First-principles data

[PBEsol at r2SCAN's lattice] bixbyite In2O3 in Ia-3, pair made of N incorporated on the O sublattice and N incorporated on the O sublattice, C2-symmetric defect with net charge +2: length of the defect's N-N bond = 1.290 Å